Relaxed structures from a DFT study of interstitial H in amorphous In-Ga-Sn oxide (In:Ga:Sn = 4:1:1)

They can include metastable forms and reference structures, such as a clean host or a free molecule. Learned potentials proposed many of the starting structures, and made any amorphous part.

A periodic cell (Ga10HIn40O95Sn10, charge +1), relaxed in r2SCAN:
156
Lattice="12.7366 0 0 0 12.7366 0 0 0 12.7366" pbc="T T T"
In 1.111 8.21 0.005
O 11.727 8.375 0.214
O 3.104 5.13 0.425
O 12.568 0.42 0.52
O 10.212 11.424 0.518
In 3.405 0.903 0.843
O 9.549 1.631 0.815
O 12.246 3.194 0.759
In 0.583 5.093 0.758
O 4.501 2.674 0.902
In 10.19 3.697 0.914
O 11.12 5.708 0.965
In 0.952 11.421 0.984
O 6.629 12.264 0.981
Ga 10.829 0.334 1.22
O 2.065 9.613 1.334
O 5.535 7.126 1.351
In 7.431 8.142 1.365
O 8.206 4.433 1.545
In 6.518 2.84 1.726
O 9.504 8.306 1.743
O 4.662 10.077 1.706
O 0.751 6.986 1.913
In 11.383 7.407 2.231
In 10.167 10.181 2.28
O 12.225 10.822 2.326
In 3.263 3.934 2.355
O 2.217 1.451 2.524
O 4.637 0.246 2.617
In 0.304 2.192 2.566
O 1.125 4.212 2.585
Sn 5.993 11.335 2.63
O 5.375 4.416 2.719
O 7.21 9.663 2.84
O 11.418 0.955 2.921
Ga 3.31 9.899 2.995
O 10.443 3.616 3.145
O 3.248 5.941 3.225
Sn 5.233 6.331 3.24
O 2.23 11.457 3.264
H 10.362 2.681 3.421
In 8.686 5.19 3.42
O 7.271 6.81 3.368
Ga 1.768 6.956 3.475
O 6.766 2.528 3.743
O 9.733 11.529 3.692
O 10.509 6.196 3.83
O 2.17 8.705 3.925
O 11.54 8.759 3.911
In 0.542 10.013 3.911
Sn 3.206 0.386 3.984
O 7.134 12.106 4.054
In 12.046 4.686 4.236
O 4.701 10.548 4.214
O 3.718 2.858 4.273
O 4.846 7.85 4.508
In 6.854 8.571 4.613
O 0.338 2.894 4.727
Ga 5.434 3.5 4.719
In 11.256 12.491 4.682
O 0.515 6.364 4.761
In 6.784 1.014 5.141
O 8.202 4.684 5.347
O 5.427 5.279 5.277
In 8.538 11.093 5.339
O 0.164 11.429 5.348
In 10.506 7.66 5.409
O 8.819 8.909 5.443
O 2.049 0.911 5.505
O 4.686 0.126 5.656
O 10.545 1.37 5.733
In 2.241 3.138 5.756
O 11.269 4.431 6.159
O 6.757 10.125 6.167
Sn 4.846 10.803 6.22
O 5.881 2.468 6.341
O 2.494 5.282 6.338
Ga 6.971 5.637 6.321
In 4.216 7.166 6.447
O 2.795 10.804 6.379
O 10.336 11.373 6.423
O 7.878 0.071 6.646
O 6.532 7.393 6.624
In 12.044 2.503 6.678
Ga 9.539 4.498 6.762
Sn 0.858 6.459 6.803
O 9.268 6.506 6.782
O 2.164 7.952 6.848
Sn 1.39 12.194 6.768
O 8.713 2.812 7.076
O 11.828 7.351 7.12
Ga 9.426 1.085 7.172
Sn 4.577 1.029 7.54
O 3.526 2.739 7.498
In 7.891 8.752 7.523
O 4.445 9.149 7.481
O 12.729 0.578 7.624
O 1.021 3.285 7.559
Ga 2.449 9.521 7.754
In 11.306 10.402 7.903
O 6.825 4.922 8.034
O 0.715 10.54 8.015
O 5.317 11.725 8.028
O 2.77 0.224 8.227
O 9.924 8.899 8.163
O 4.278 6.251 8.343
In 7.127 2.934 8.35
In 2.936 4.692 8.366
O 10.925 2.291 8.463
O 9.973 4.899 8.633
Sn 10.191 6.92 8.559
O 1.14 5.893 8.743
O 9.356 0.102 8.755
O 6.02 1.316 8.918
In 1.741 1.916 8.937
In 7.328 12.215 8.871
O 7.235 9.978 9.235
O 8.101 7.248 9.276
In 6.042 6.276 9.397
In 11.332 0.478 9.454
In 4.972 9.896 9.471
O 2.823 10.05 9.518
O 11.579 11.153 9.893
O 2.815 3.461 10.013
Sn 10.334 3.478 10.018
O 8.357 2.872 10.096
In 1.18 11.259 10.108
Ga 0.125 5.607 10.241
O 11.34 6.718 10.19
O 0.682 0.64 10.275
O 12.324 3.854 10.548
O 5.73 8.03 10.531
Sn 7.745 8.571 10.828
O 7.647 12.408 10.989
O 10.724 1.695 11.113
O 9.721 8.775 11.097
O 5.541 5.196 11.282
O 5.118 10.908 11.299
In 8.496 1.421 11.702
O 9.675 4.595 11.7
O 0.84 6.245 11.807
In 11.104 10.158 11.79
O 0.539 10.27 11.839
In 0.138 2.004 11.868
In 3.654 3.594 11.866
O 3.114 8.205 11.976
In 7.569 4.779 12.113
In 10.304 6.903 12.088
O 8.049 6.895 12.249
Ga 6.712 11.351 12.177
In 4.413 6.698 12.4
O 2.132 2.271 12.467
O 7.048 2.775 12.489
O 7.328 9.61 12.49
In 3.687 10.125 12.612
O 2.685 11.994 12.622

A periodic cell (Ga10HIn40O95Sn10, charge +1), relaxed in HSE06:
156
Lattice="12.7366 0 0 0 12.7366 0 0 0 12.7366" pbc="T T T"
In 1.124 8.181 0.018
O 11.734 8.366 0.212
O 12.53 0.358 0.446
O 3.23 5.146 0.359
O 10.217 11.419 0.517
O 9.536 1.628 0.798
O 12.199 3.168 0.779
In 0.47 5.084 0.774
In 3.363 0.895 0.89
O 4.468 2.65 0.899
In 10.158 3.69 0.926
O 11.082 5.722 0.972
In 0.928 11.395 0.966
O 6.579 12.228 0.994
Ga 10.828 0.347 1.197
O 5.586 7.144 1.344
O 2.035 9.593 1.327
In 7.454 8.18 1.353
O 8.216 4.454 1.568
In 6.492 2.878 1.711
O 4.631 10.048 1.738
O 9.51 8.35 1.783
O 0.712 6.956 1.929
In 11.365 7.423 2.242
In 3.305 4.019 2.305
In 10.181 10.215 2.274
O 12.233 10.791 2.33
O 2.123 1.285 2.543
O 1.21 4.172 2.485
O 4.593 0.205 2.648
In 0.314 2.22 2.597
Sn 5.961 11.312 2.642
O 5.39 4.46 2.671
O 7.173 9.649 2.846
O 11.44 0.946 2.898
Ga 3.307 9.85 3.036
O 10.448 3.627 3.155
O 3.271 6.001 3.166
Sn 5.255 6.357 3.232
O 2.222 11.371 3.326
H 10.37 2.696 3.431
In 8.677 5.213 3.436
O 7.275 6.82 3.394
Ga 1.749 6.931 3.475
O 6.704 2.513 3.709
O 9.737 11.524 3.706
O 10.497 6.209 3.845
O 2.142 8.673 3.93
O 11.569 8.73 3.945
In 0.535 10.006 3.929
Sn 3.157 0.3 3.992
O 7.122 12.086 4.041
O 3.677 2.927 4.221
O 4.696 10.527 4.245
In 11.982 4.702 4.307
O 4.865 7.836 4.537
In 6.86 8.575 4.625
O 0.334 2.945 4.71
Ga 5.398 3.487 4.707
In 11.254 12.499 4.671
O 0.54 6.306 4.781
In 6.752 0.997 5.099
O 5.436 5.265 5.243
In 8.531 11.097 5.338
O 0.162 11.451 5.338
O 8.214 4.696 5.357
In 10.508 7.673 5.432
O 2.049 0.912 5.5
O 8.818 8.914 5.453
O 4.671 0.11 5.659
O 10.568 1.369 5.736
In 2.241 3.148 5.735
O 11.245 4.398 6.2
O 6.758 10.12 6.172
Sn 4.852 10.808 6.24
O 5.867 2.446 6.297
Ga 6.947 5.619 6.308
O 2.498 5.279 6.358
O 2.796 10.819 6.402
O 10.328 11.382 6.417
In 4.236 7.201 6.476
O 7.871 0.082 6.6
O 6.55 7.383 6.644
In 12.045 2.494 6.698
Ga 9.521 4.501 6.793
Sn 0.893 6.455 6.823
O 9.299 6.509 6.791
Sn 1.384 12.202 6.766
O 2.181 7.953 6.885
Ga 9.407 1.075 7.136
O 8.714 2.808 7.092
O 11.852 7.294 7.116
Sn 4.579 1.055 7.507
O 3.544 2.763 7.456
O 1.035 3.25 7.54
In 7.914 8.755 7.523
O 4.448 9.168 7.495
O 12.724 0.568 7.624
Ga 2.444 9.54 7.764
In 11.288 10.442 7.909
O 6.838 4.914 8.024
O 0.699 10.552 8.011
O 5.328 11.731 8.035
O 9.967 8.886 8.123
O 2.784 0.257 8.192
O 4.315 6.229 8.331
In 7.147 2.94 8.37
In 2.973 4.677 8.358
O 10.945 2.308 8.484
Sn 10.216 6.918 8.554
O 9.344 0.109 8.726
O 9.953 4.907 8.661
O 1.165 5.856 8.755
O 6.023 1.329 8.872
In 1.742 1.905 8.928
In 7.325 12.229 8.872
O 7.27 10.002 9.222
O 8.137 7.275 9.269
In 6.087 6.304 9.371
In 11.314 0.496 9.452
In 4.975 9.919 9.478
O 2.816 10.082 9.514
O 11.563 11.179 9.888
O 2.868 3.414 9.986
Sn 10.337 3.481 10.03
O 8.375 2.853 10.093
In 1.15 11.257 10.097
Ga 0.137 5.601 10.25
O 11.351 6.712 10.186
O 0.684 0.642 10.26
O 5.771 8.073 10.477
O 12.315 3.861 10.573
Sn 7.772 8.6 10.809
O 7.607 12.447 10.994
O 10.721 1.697 11.11
O 9.744 8.798 11.078
O 5.673 5.294 11.248
O 5.101 10.886 11.319
In 8.471 1.447 11.704
O 9.67 4.58 11.71
O 0.835 6.214 11.84
In 11.111 10.165 11.791
O 0.529 10.258 11.816
In 0.105 1.983 11.876
In 3.572 3.548 11.874
O 3.14 8.191 12.007
In 7.592 4.83 12.133
In 10.321 6.925 12.074
Ga 6.694 11.357 12.175
O 8.106 6.938 12.255
In 4.483 6.708 12.381
O 2.084 2.247 12.487
O 7.061 2.825 12.502
O 7.35 9.627 12.466
In 3.675 10.115 12.643
O 2.685 11.978 12.677

A periodic cell (Ga10HIn40O95Sn10, charge +1), relaxed in r2SCAN:
156
Lattice="12.7366 0 0 0 12.7366 0 0 0 12.7366" pbc="T T T"
In 1.134 8.163 0.03
O 11.752 8.35 0.178
O 12.532 0.28 0.309
O 3.295 5.184 0.338
O 10.191 11.456 0.468
In 3.329 0.949 0.782
O 9.55 1.604 0.826
O 12.193 3.146 0.779
In 0.349 5.146 0.846
O 4.497 2.664 0.868
In 10.149 3.694 1.032
In 0.994 11.435 0.992
Ga 10.871 0.356 1.137
O 11.026 5.82 1.057
O 7.121 11.871 1.153
O 5.512 7.129 1.345
O 2.091 9.61 1.317
In 7.465 7.882 1.359
O 8.125 4.456 1.499
In 6.523 2.911 1.7
O 9.428 8.528 1.654
O 4.656 10.1 1.659
In 8.876 10.585 1.861
O 0.672 7.03 1.957
In 3.27 4.005 2.228
In 11.297 7.745 2.277
O 12.345 10.471 2.255
O 4.641 0.214 2.529
O 2.098 1.321 2.457
O 1.193 4.198 2.491
H 11.48 10.818 2.536
In 0.244 2.266 2.664
O 5.348 4.404 2.715
Sn 5.905 11.298 2.698
O 11.632 0.69 2.827
O 7.165 9.6 2.822
Ga 3.29 9.856 2.936
O 10.44 3.748 3.119
O 3.228 5.956 3.194
Sn 5.21 6.316 3.233
O 7.273 6.75 3.346
O 2.233 11.423 3.261
In 8.775 5.131 3.418
Ga 1.714 6.926 3.489
O 9.868 11.257 3.57
O 6.727 2.482 3.701
O 10.435 6.391 3.829
Sn 3.19 0.418 3.925
O 2.233 8.657 3.928
O 7.228 12.073 3.98
In 0.638 9.988 4.08
O 3.679 2.795 4.18
In 11.878 4.758 4.23
O 11.795 8.669 4.158
O 4.683 10.507 4.199
O 4.877 7.828 4.515
In 6.892 8.486 4.633
O 0.315 2.98 4.715
Ga 5.391 3.445 4.661
In 11.194 12.475 4.655
O 0.549 6.244 4.806
In 6.838 0.984 5.101
O 5.383 5.222 5.245
In 8.589 11.03 5.297
O 0.169 11.514 5.335
O 8.202 4.703 5.36
O 2.065 0.937 5.474
In 10.547 7.686 5.487
O 8.821 8.885 5.465
O 4.71 0.094 5.592
O 10.555 1.342 5.745
In 2.235 3.189 5.697
O 6.756 10.1 6.129
O 11.224 4.453 6.188
Sn 4.848 10.786 6.212
O 5.882 2.422 6.286
O 2.574 5.326 6.344
Ga 6.901 5.578 6.289
In 4.182 7.17 6.443
O 2.788 10.803 6.362
O 10.359 11.339 6.396
O 7.916 0.029 6.596
O 6.529 7.351 6.624
In 12.029 2.534 6.653
Ga 9.499 4.52 6.789
Sn 0.884 6.427 6.832
O 9.291 6.534 6.828
Sn 1.411 12.235 6.755
O 2.139 7.974 6.861
O 8.695 2.804 7.09
Ga 9.419 1.086 7.169
O 11.872 7.319 7.203
O 3.541 2.772 7.411
Sn 4.594 1.06 7.464
O 1.024 3.327 7.505
In 7.909 8.71 7.52
O 4.44 9.149 7.483
O 0.028 0.629 7.627
Ga 2.445 9.542 7.766
In 11.323 10.4 7.917
O 6.794 4.887 8.007
O 0.73 10.579 8.019
O 5.331 11.717 8.009
O 2.804 0.265 8.178
O 9.947 8.894 8.162
In 3.014 4.686 8.348
In 7.14 2.929 8.391
O 4.296 6.293 8.36
O 10.917 2.293 8.458
Sn 10.245 6.913 8.582
O 9.94 4.899 8.668
O 9.333 0.118 8.765
O 1.208 5.866 8.774
O 6.025 1.302 8.878
In 1.725 1.936 8.884
In 7.321 12.196 8.859
O 7.234 9.952 9.241
O 8.101 7.24 9.267
In 11.345 0.48 9.444
In 6.081 6.281 9.365
In 4.99 9.9 9.471
O 2.849 10.095 9.524
O 11.584 11.158 9.905
O 2.891 3.411 9.953
Sn 10.365 3.482 10.031
In 1.18 11.283 10.139
O 8.333 2.965 10.16
O 11.384 6.67 10.209
O 0.699 0.665 10.251
Ga 0.184 5.574 10.265
O 12.372 3.811 10.521
O 5.738 8.016 10.576
Sn 7.785 8.528 10.836
O 7.625 12.402 11.007
O 10.703 1.683 11.095
O 9.761 8.746 11.066
O 5.636 5.164 11.195
O 5.166 10.899 11.34
In 8.541 1.396 11.697
O 9.763 4.555 11.74
In 3.685 3.617 11.811
In 11.141 10.122 11.834
O 0.572 10.248 11.848
In 0.146 2.021 11.863
O 0.845 6.178 11.869
In 7.631 4.649 11.971
O 3.118 8.194 11.95
In 10.332 6.878 12.095
O 8.068 6.824 12.198
Ga 6.77 11.274 12.18
In 4.518 6.735 12.296
O 2.131 2.323 12.421
O 7.041 2.673 12.477
O 7.418 9.551 12.52
In 3.663 10.111 12.566
O 2.694 11.996 12.569

A periodic cell (Ga10HIn40O95Sn10, charge +1), relaxed in HSE06:
156
Lattice="12.7366 0 0 0 12.7366 0 0 0 12.7366" pbc="T T T"
In 1.137 8.15 0.049
O 11.758 8.367 0.187
O 12.514 0.276 0.313
O 3.337 5.171 0.299
O 10.193 11.448 0.497
In 3.301 0.945 0.817
O 9.544 1.608 0.808
O 12.169 3.145 0.786
O 4.469 2.649 0.858
In 0.302 5.144 0.853
In 0.974 11.421 0.942
In 10.133 3.692 1.037
O 11.003 5.838 1.036
Ga 10.861 0.364 1.147
O 7.1 11.835 1.168
O 5.539 7.12 1.343
O 2.069 9.614 1.314
In 7.47 7.908 1.359
O 8.129 4.47 1.519
In 6.504 2.937 1.684
O 9.423 8.551 1.677
O 4.639 10.074 1.692
In 8.868 10.597 1.889
O 0.652 7.015 1.961
In 3.285 4.044 2.215
In 11.28 7.739 2.277
O 12.36 10.525 2.27
O 1.224 4.174 2.431
O 2.063 1.258 2.476
H 11.484 10.857 2.511
O 4.618 0.181 2.553
In 0.251 2.27 2.666
O 5.344 4.423 2.684
Sn 5.889 11.274 2.714
O 11.605 0.726 2.835
O 7.159 9.591 2.833
Ga 3.282 9.845 2.965
O 10.442 3.789 3.111
O 3.24 5.992 3.155
Sn 5.223 6.321 3.237
O 2.244 11.388 3.321
In 8.779 5.154 3.426
O 7.272 6.761 3.353
Ga 1.705 6.918 3.486
O 9.851 11.281 3.584
O 6.684 2.46 3.663
O 10.438 6.401 3.841
Sn 3.169 0.378 3.93
O 2.205 8.65 3.924
O 7.21 12.05 3.98
O 11.79 8.67 4.144
In 0.624 9.993 4.074
O 3.656 2.827 4.159
O 4.694 10.481 4.228
In 11.86 4.758 4.264
O 4.889 7.801 4.545
Ga 5.374 3.429 4.647
In 6.892 8.487 4.646
O 0.321 2.998 4.706
In 11.198 12.473 4.651
O 0.556 6.227 4.81
In 6.826 0.973 5.066
O 5.402 5.204 5.215
In 8.586 11.032 5.305
O 0.176 11.525 5.326
O 8.216 4.716 5.361
O 2.079 0.932 5.474
In 10.549 7.701 5.487
O 8.818 8.886 5.473
O 4.709 0.079 5.604
In 2.236 3.185 5.691
O 10.586 1.328 5.759
O 6.76 10.093 6.139
O 5.881 2.405 6.242
O 11.224 4.423 6.201
Sn 4.86 10.791 6.232
Ga 6.893 5.563 6.282
O 2.556 5.317 6.353
O 2.799 10.814 6.39
O 10.367 11.317 6.382
O 7.927 0.041 6.55
In 4.2 7.194 6.474
O 6.548 7.34 6.637
In 12.04 2.524 6.666
Sn 1.415 12.235 6.749
Ga 9.503 4.519 6.795
Sn 0.904 6.432 6.835
O 9.319 6.528 6.825
O 2.158 7.969 6.892
Ga 9.411 1.086 7.145
O 8.703 2.805 7.091
O 11.884 7.288 7.187
Sn 4.601 1.085 7.435
O 3.57 2.795 7.377
O 1.044 3.28 7.505
In 7.923 8.711 7.524
O 4.447 9.16 7.496
O 0.038 0.612 7.63
Ga 2.449 9.553 7.775
In 11.308 10.416 7.922
O 6.803 4.881 8.004
O 0.717 10.577 8.012
O 5.35 11.709 8.023
O 2.825 0.288 8.149
O 9.972 8.877 8.142
In 3.014 4.668 8.337
O 4.317 6.255 8.345
In 7.165 2.934 8.399
O 10.934 2.296 8.468
Sn 10.257 6.904 8.568
O 9.329 0.11 8.732
O 9.939 4.898 8.677
O 6.039 1.309 8.828
O 1.203 5.837 8.771
In 1.728 1.908 8.889
In 7.323 12.207 8.867
O 7.263 9.968 9.237
In 6.102 6.295 9.349
O 8.123 7.254 9.263
In 11.334 0.486 9.437
In 4.997 9.921 9.477
O 2.843 10.111 9.524
O 2.918 3.377 9.933
O 11.566 11.171 9.896
Sn 10.362 3.477 10.033
O 8.363 2.912 10.133
In 1.148 11.268 10.111
O 0.695 0.652 10.247
O 11.375 6.671 10.204
Ga 0.177 5.578 10.27
O 12.352 3.823 10.541
O 5.761 8.046 10.527
Sn 7.794 8.543 10.82
O 7.602 12.432 11.018
O 10.71 1.678 11.088
O 9.766 8.771 11.069
O 5.716 5.245 11.191
O 5.159 10.885 11.359
In 8.525 1.426 11.696
O 9.739 4.529 11.743
In 3.6 3.574 11.819
In 11.13 10.134 11.844
O 0.552 10.256 11.825
In 0.107 2.007 11.866
O 0.828 6.173 11.885
In 7.639 4.71 12.021
O 3.134 8.184 11.993
In 10.341 6.909 12.085
O 8.106 6.859 12.208
Ga 6.769 11.274 12.181
In 4.543 6.728 12.297
O 2.09 2.279 12.419
O 7.053 2.728 12.479
O 7.418 9.551 12.499
In 3.667 10.102 12.596
O 2.711 11.984 12.619

A periodic cell (Ga10HIn40O95Sn10, charge +1), relaxed in r2SCAN:
156
Lattice="12.7366 0 0 0 12.7366 0 0 0 12.7366" pbc="T T T"
In 1.085 8.211 -0.001
O 11.708 8.373 0.2
In 3.622 10.108 0.17
O 3.213 5.157 0.325
O 12.47 0.445 0.441
O 10.218 11.395 0.548
O 12.211 3.194 0.739
In 0.561 5.063 0.722
O 9.485 1.632 0.785
In 3.379 0.885 0.902
O 4.497 2.637 0.91
In 10.164 3.69 0.886
O 11.105 5.697 0.934
In 0.833 11.462 0.883
O 6.564 12.264 0.99
Ga 10.77 0.35 1.221
O 5.579 7.147 1.308
In 7.464 8.167 1.379
O 1.81 9.652 1.385
O 8.194 4.448 1.508
In 6.545 2.822 1.703
O 9.518 8.317 1.76
O 0.737 6.912 1.895
O 4.635 9.988 1.97
In 3.344 4.012 2.248
In 11.381 7.386 2.198
In 10.225 10.174 2.335
O 12.223 11.072 2.441
O 2.03 1.008 2.531
In 0.334 2.17 2.522
O 1.251 4.113 2.46
O 4.65 0.223 2.698
O 5.434 4.446 2.676
Sn 6.035 11.357 2.671
O 7.265 9.707 2.835
O 11.353 1.049 2.893
O 10.404 3.626 3.115
O 3.279 5.95 3.158
Sn 5.258 6.365 3.189
H 10.393 2.666 3.335
In 8.654 5.225 3.377
Ga 1.75 6.872 3.448
O 7.257 6.875 3.397
Ga 3.633 9.629 3.523
O 2.533 11.183 3.648
O 6.748 2.53 3.718
O 9.736 11.547 3.702
O 10.484 6.214 3.813
O 11.596 8.787 3.825
In 0.683 10.034 3.77
Sn 3.203 0.288 4.043
O 2.163 8.572 3.991
O 7.186 12.155 4.065
O 3.689 2.874 4.173
In 11.957 4.664 4.239
O 4.762 7.913 4.417
O 5.051 10.429 4.475
In 6.806 8.696 4.634
In 11.323 12.475 4.606
O 0.336 2.914 4.664
Ga 5.407 3.524 4.657
O 0.505 6.277 4.734
In 6.786 1.05 5.157
O 5.397 5.329 5.213
O 8.178 4.696 5.297
O 0.223 11.413 5.304
In 10.497 7.716 5.352
O 8.815 8.943 5.41
In 8.578 11.138 5.378
O 2.085 0.93 5.54
O 10.571 1.32 5.723
In 2.241 3.174 5.687
O 4.733 0.099 5.753
O 11.233 4.408 6.153
Ga 6.961 5.684 6.243
O 5.846 2.528 6.294
O 2.526 5.319 6.311
In 4.198 7.151 6.436
O 6.874 10.197 6.365
Sn 4.938 10.824 6.445
O 10.385 11.395 6.431
O 6.503 7.443 6.529
O 2.875 10.805 6.476
In 12.04 2.487 6.636
O 7.87 0.107 6.666
Ga 9.5 4.506 6.724
O 9.257 6.524 6.739
Sn 0.863 6.464 6.768
Sn 1.405 12.168 6.754
O 2.175 7.956 6.86
O 8.706 2.809 7.023
O 11.826 7.357 7.061
Ga 9.438 1.087 7.17
O 3.5 2.783 7.45
O 1.002 3.325 7.489
O 0.045 0.602 7.632
Sn 4.543 1.085 7.561
In 7.884 8.745 7.558
O 4.482 9.113 7.579
Ga 2.468 9.504 7.795
O 6.842 4.96 7.95
In 11.321 10.378 7.889
O 0.723 10.539 8.012
O 2.77 0.249 8.242
O 9.923 8.888 8.153
O 5.302 11.73 8.228
In 7.118 2.969 8.288
O 4.284 6.232 8.337
O 10.912 2.274 8.429
In 2.926 4.685 8.352
Sn 10.199 6.911 8.511
O 9.947 4.9 8.596
O 1.136 5.894 8.711
O 9.32 0.126 8.777
O 6.004 1.377 8.894
In 1.661 1.917 8.871
In 7.313 12.211 8.892
O 8.069 7.245 9.256
O 7.194 9.941 9.329
In 6.055 6.251 9.373
In 11.31 0.472 9.451
In 4.925 9.857 9.63
O 2.793 10.02 9.557
O 11.541 11.156 9.863
O 2.769 3.425 9.991
Sn 10.315 3.478 9.979
O 8.326 2.906 10.056
O 11.341 6.705 10.146
In 1.174 11.269 10.094
Ga 0.126 5.599 10.211
O 0.661 0.649 10.273
O 12.319 3.842 10.5
O 5.7 7.955 10.61
Sn 7.737 8.547 10.849
O 7.577 12.414 11.005
O 10.682 1.715 11.084
O 9.721 8.749 11.058
O 5.584 5.162 11.216
O 5.042 10.809 11.481
In 8.464 1.433 11.651
O 9.676 4.594 11.663
In 0.125 2.031 11.84
In 3.648 3.556 11.831
O 0.829 6.233 11.785
In 11.053 10.159 11.763
O 0.473 10.289 11.789
In 7.569 4.771 12.065
In 10.31 6.887 12.05
O 3.114 8.239 12.1
O 8.066 6.89 12.236
Ga 6.677 11.329 12.199
In 4.49 6.742 12.313
O 2.105 2.294 12.539
O 7.024 2.774 12.459
O 7.366 9.615 12.503
O 2.668 11.982 12.678

A periodic cell (Ga10HIn40O95Sn10, charge +1), relaxed in HSE06:
156
Lattice="12.7366 0 0 0 12.7366 0 0 0 12.7366" pbc="T T T"
In 1.1 8.168 -0.001
O 11.716 8.353 0.196
In 3.626 10.079 0.162
O 3.318 5.148 0.281
O 12.465 0.382 0.404
O 10.227 11.385 0.55
In 0.451 5.056 0.746
O 9.495 1.619 0.778
O 12.173 3.164 0.755
In 3.352 0.874 0.93
O 4.467 2.614 0.897
In 10.137 3.677 0.906
O 11.068 5.704 0.945
In 0.838 11.414 0.872
O 6.521 12.225 1.004
Ga 10.787 0.345 1.208
O 5.615 7.159 1.305
O 1.824 9.61 1.334
In 7.478 8.198 1.372
O 8.207 4.465 1.538
In 6.509 2.861 1.692
O 9.521 8.352 1.796
O 0.699 6.894 1.912
O 4.603 9.979 1.98
In 3.358 4.051 2.224
In 11.364 7.4 2.21
In 10.243 10.195 2.334
O 1.282 4.095 2.388
O 12.242 10.998 2.419
O 2.011 1.007 2.548
In 0.338 2.191 2.557
O 5.429 4.475 2.641
O 4.616 0.197 2.725
Sn 6 11.331 2.682
O 11.392 1.016 2.885
O 7.215 9.682 2.852
O 10.42 3.634 3.129
O 3.285 5.994 3.108
Sn 5.263 6.381 3.183
H 10.391 2.686 3.368
In 8.65 5.248 3.396
Ga 1.737 6.866 3.448
O 7.251 6.872 3.415
Ga 3.606 9.624 3.527
O 2.486 11.159 3.637
O 6.697 2.518 3.69
O 9.745 11.538 3.714
O 10.477 6.224 3.826
In 0.651 10.024 3.82
O 11.601 8.765 3.865
Sn 3.162 0.24 4.036
O 2.138 8.569 3.986
O 7.171 12.13 4.049
O 3.662 2.949 4.158
In 11.924 4.684 4.294
O 4.768 7.9 4.443
O 5.001 10.437 4.487
In 6.807 8.676 4.649
In 11.306 12.485 4.625
O 0.335 2.955 4.661
Ga 5.384 3.519 4.653
O 0.523 6.252 4.751
In 6.763 1.03 5.114
O 5.405 5.319 5.19
O 8.191 4.709 5.308
O 0.224 11.454 5.3
In 10.495 7.718 5.377
O 8.813 8.938 5.423
In 8.566 11.13 5.369
O 2.099 0.935 5.528
O 10.589 1.331 5.734
In 2.238 3.196 5.679
O 4.733 0.093 5.763
O 11.22 4.385 6.185
Ga 6.938 5.663 6.24
O 5.849 2.507 6.258
O 2.517 5.331 6.329
O 6.863 10.179 6.343
O 10.374 11.388 6.422
In 4.211 7.188 6.462
O 2.871 10.832 6.489
Sn 4.94 10.837 6.453
O 7.873 0.112 6.613
O 6.518 7.43 6.55
In 12.042 2.488 6.661
Ga 9.492 4.511 6.751
Sn 0.886 6.474 6.785
O 9.287 6.519 6.752
Sn 1.409 12.19 6.756
O 2.181 7.968 6.884
O 8.708 2.813 7.042
Ga 9.418 1.085 7.142
O 11.842 7.317 7.063
O 3.532 2.846 7.399
Sn 4.549 1.151 7.506
O 1.018 3.29 7.486
O 0.048 0.599 7.63
In 7.904 8.754 7.554
O 4.474 9.132 7.576
Ga 2.466 9.53 7.797
In 11.303 10.407 7.895
O 6.849 4.948 7.95
O 0.706 10.556 8.004
O 9.957 8.875 8.12
O 2.801 0.307 8.196
O 5.329 11.7 8.242
In 7.141 2.971 8.317
In 2.948 4.69 8.347
O 4.315 6.223 8.325
O 10.925 2.28 8.448
Sn 10.211 6.907 8.514
O 9.937 4.901 8.625
O 9.31 0.122 8.743
O 1.147 5.869 8.721
O 6.005 1.378 8.84
In 1.662 1.909 8.881
In 7.31 12.219 8.902
O 8.103 7.266 9.249
O 7.244 9.959 9.315
In 11.291 0.481 9.446
In 6.092 6.283 9.35
O 2.788 10.06 9.548
In 4.934 9.887 9.617
O 11.524 11.174 9.858
O 2.815 3.394 9.961
Sn 10.317 3.472 9.992
O 8.35 2.865 10.055
O 11.345 6.693 10.148
In 1.134 11.257 10.082
Ga 0.129 5.586 10.219
O 0.659 0.64 10.258
O 12.309 3.839 10.521
O 5.739 8.002 10.56
Sn 7.761 8.571 10.832
O 9.739 8.767 11.048
O 7.549 12.446 11.015
O 10.685 1.704 11.082
O 5.706 5.255 11.193
O 5.04 10.79 11.482
In 8.451 1.45 11.669
O 9.67 4.568 11.678
In 3.554 3.51 11.842
O 0.823 6.191 11.814
In 11.059 10.157 11.77
O 0.459 10.273 11.768
In 0.089 1.994 11.853
In 10.322 6.903 12.043
In 7.593 4.819 12.098
O 3.138 8.203 12.095
O 8.117 6.926 12.245
Ga 6.665 11.33 12.2
In 4.545 6.738 12.301
O 2.064 2.241 12.524
O 7.051 2.819 12.481
O 7.385 9.626 12.486
O 2.68 11.957 12.732
